formula & case & method & Wiberg bond index of the Ti–N bond to the leaving group & IAO net charge q(Ti) of the central atom [e] & partial charge on the leaving nitrogen from intrinsic atomic orbital analysis [e] & Wiberg index for the partially formed Ti-F bond \\
\hline
second transition state in the aqueous cleavage of the Ti-N bond of Ti(OH)3-NHTi(OH)3 (a cluster model of the oxidised surface of a nitride of Ti) by HF2⁻ with NH4⁺ & 3 further explicit waters, etchant at 1 mol/L, its parts already together, a path on which the metal first binds the new group; at this point: Ti-F forms & ωB97M-V/SMD//B3LYP-D4 & 0.50 & 1.51 & -0.94 & 0.04 \\